Computed values

- ZnO (P63mc) with Sc on 6.25% of the Zn sites (2.6×10²¹ cm⁻³), periodic array of neutral dopants, at the undoped r2SCAN lattice, no spin-orbit coupling: TASK on r²SCAN geometries (remark: not checked against measurements) Fermi level position with respect to the conduction band edge (EF − Ec) 1.666 eV
- gas-phase reaction Hf(CH3)2Cp2 + Si(OH)(OSiH3)3 → Hf(OSi(OSiH3)3)(CH3)Cp2 + CH4, second reactant: a molecular model of a lone silanol; surface modeled: silica: ωB97X-D3(BJ) length of the first reactant's hafnium–carbon bond undergoing reaction 2.25 Å, Mayer bond order of the first reactant's reacting hafnium–carbon bond 1.07, Hirshfeld charge of Hf in the first reactant 0.53 e, bond distance d(H–O) (reactant 2, reacting bond) 0.96 Å, Mayer bond order of the reacting H-O bond in the second reactant 0.93
- SiH2N(C(CH3)(NCH3))(CH3) adsorbed on Ir(111): rev-vdW-DF2 (remark: this method missed its lab check) formation energy referenced to gas-phase CH₄, NH₃, SiH₄ and H₂ 1.15 eV
- reaction Ti(CH3CH(CH3)O)* + H* → Ti* + CH3CH(CH3)OH* on Si-terminated C54-TiSi2(111): optB88-vdW//rev-vdW-DF2 (remark: this method puts whole depositions too far uphill) reaction energy with each species adsorbed separately 1.83 eV
- bare Pt(111) surface, reaction MoO2Cl2 → MoO2Cl* + Cl* at a full inhibitor layer of ethanol (bound by EtOH → C2H5O* + ½ H2; 4.2 per nm²), less one molecule per cell,, simulation cell cross-section 1.67 nm²: rev-vdW-DF2//r²SCAN+rVV10 (remark: not checked against measurements) reaction energy from the separated reactants to the adsorbed products -0.81 eV
- the reaction Ru(Me-amd)2(CO)2* + O* → Ru(CH3NC(CH3)NCH2)(Me-amd)(CO)2* + OH* on Ru(0001), Me-amd: N,N'-dimethylacetamidinate: RPBE//rev-vdW-DF2 (remark: this method puts whole depositions too far uphill) reaction energy with each species adsorbed separately -0.36 eV
- non-crystalline In–Ga–Zn oxide with [In]:[Ga]:[Zn] = 2:1:1, Ga atom (bonded to 4 O; 2.75 Å from the defect) at interstitial H (charge -1; as a hydroxyl; nearest metals Zn at 2.5 Å, Ga at 2.8 Å, In at 2.8 Å, In at 3.0 Å and In at 3.0 Å): DFT-r2SCAN (remark: not checked against measurements; a learned potential made the glass; it may ionize in a larger cell; metals trap two of the electrons, and in HSE06 such forms are almost never as stable as charge +1; without the cell's charged background, about 0.2 eV higher per unit of positive charge; with the core hole its sign may differ) ΔEB(Ga 1s, initial state) with respect to the pristine-film Ga average 0.38 eV, initial-state Ga 1s core-level binding energy shift relative to the same atom in the defect-free structure 0.13 eV
- pristine Mo(110), C atom (bonded to 2 F and C, and to Mo of the surface) of intact adsorbed hexafluorobutadiene, adsorbate coverage of 0.89 per nm²: r²SCAN on r²SCAN+rVV10 geometries (remark: at best metastable, as a reacted form is lower) ground-state QTAIM charge of C 0.94 e, q_Bader(C) with the core hole (hole charge included) 0.16 e, gain in QTAIM electron population of the adsorbate due to the core hole (exaggerates the charge transfer) 0.82
- diamond cubic Si (Fd-3m), interstitial C, charge 0: DFT-r2SCAN (remark: such values missed their lab check; one k-point can split like atoms by about 0.3 eV; the frozen core may make Si's shifts 10 to 20% too large) initial-state Si 2p core-level binding energy shift relative to the pristine crystal for an atom 1.7 Å from the defect center 0.49 eV, Si 2p binding-energy shift from the defect-free crystal in the initial-state approximation (average of 2 atoms 1.8 Å from the defect center) 0.13 eV, Si 2p binding-energy shift from the defect-free crystal in the initial-state approximation (average of 4 atoms 3.3 Å from the defect center) -0.21 eV, Si 2p binding-energy shift from the defect-free crystal in the initial-state approximation (average of 2 atoms 3.4 Å from the defect center) -0.04 eV, Si 2p binding-energy shift from the defect-free crystal in the initial-state approximation (average of 2 atoms 3.6 Å from the defect center) -0.10 eV, Si 2p binding-energy shift from the defect-free crystal in the initial-state approximation (average of 2 atoms 3.8 Å from the defect center) 0.20 eV
- perovskite BaTiO3 with 3 Ca for Ba in 8 formula units, one quasi-random cell, stress-free, space group Pmm2, pseudocubic axes a ≤ b ≤ c: DFT (LDA) (remark: the same calculation in PBEsol on the r2SCAN+rVV10 structure missed its lab check) ion-clamped dielectric constant in the a direction 6.26, ε∞ (E ∥ b) 6.27, ε∞ (E ∥ c) 5.65
- monoclinic ZrO2 (P21/c), C on O's site next to interstitial H, charge +3, at a 3-fold site of O, C1 symmetry, local vibrational mode: the 2nd highest of 5, a bend or wag of H across its bond to C: DFT-r2SCAN harmonic frequency shift on replacing the defect's hydrogen with deuterium -371.3 cm⁻¹, ν(H)/ν(D) (harmonic, H → D at the defect) 1.350, harmonic isotopic shift Δν relative to ¹²C on ¹³C labeling of the defect's C atom -2.0 cm⁻¹, harmonic isotopic shift on replacing ¹⁶O with ¹⁸O at a site 1.44 Å from the defect's C -2.2 cm⁻¹
- β-Si3N4 (P63/m), As on N's site, charge 0, on the N site with 3 Si at 1.73 to 1.74 Å: DFT-r2SCAN (remark: such values missed their lab check) mean N 1s BE shift vs. defect-free bulk in the initial-state approximation (2 atoms 2.8 Å from the defect centre, lower-valued of 2 groups at this distance) -0.25 eV, initial-state N 1s core-level binding energy shift relative to the pristine crystal, averaged over 2 atoms at 2.8 Å from the defect center (higher value of 2 inequivalent site types at that distance) -0.08 eV, N 1s binding-energy shift from the defect-free crystal in the initial-state approximation (average of 2 atoms 3.1 Å from the defect center) 0.06 eV, N 1s binding-energy shift from the defect-free crystal in the initial-state approximation (average of 3 atoms 3.4 Å from the defect center) 0.11 eV, initial-state N 1s core-level binding energy shift relative to the pristine crystal for an atom 4.0 Å from the defect center 0.17 eV, initial-state N 1s core-level binding energy shift relative to the pristine crystal for an atom 4.8 Å from the defect center 0.34 eV
- amorphous TiO₂ film surface with an areal OH density of 4.1/nm², TiCl4 adsorbed, simulation cell cross-section 1.46 nm²: HSE06-D3(BJ)//r²SCAN+rVV10 (remark: not checked against measurements; one patch of a glass that a learned potential made; the adsorbed molecule has a nearly broken bond) non-dissociative adsorption energy (negative if bound) -1.80 eV
- the gas-phase reaction [In(NHtBu)3]2 → 2 In(NHtBu)3: a collision-limit estimate on ωB97M(2)//PBE0-D3(BJ) (remark: not checked against measurements) upper limit of log10 k∞ (k∞ in s⁻¹) at 200 °C -0.5, upper limit of log10 k∞ (k∞ in s⁻¹) at 300 °C 3.6, upper limit of log10 k∞ (k∞ in s⁻¹) at 400 °C 6.4
- InGaZnO4 (P2/m), N on O's site next to a vacancy of Ga, with its cations ordered, in its lowest form at each charge: DFT-r2SCAN (remark: the pair may not be bound; not checked against measurements) charge-state -3 relaxation volume, Fermi level pinned to the valence band edge 7.0 Å³, relaxation volume in charge state -3 with the Fermi level at the conduction band minimum -2.5 Å³
- gaseous PtHMe3⁻, doublet, anion of: hydridotrimethylplatinum: ωB97X-D3(BJ) center-to-ligand Pt-H separation 1.601 Å, min. Pt-C distance (centre to ligand) 2.076 Å, maximum centre-to-ligand Pt–C distance 2.119 Å, smallest C–Pt–C bond angle 90 °, maximum C-Pt-C angle 178 °, smallest carbon–platinum–hydrogen angle 90 °